Calculated properties

Q: What does r²SCAN+rVV10 give for Pt4S2SeOTe4 (#8)?
A: The volume is 20.6 Å3/atom.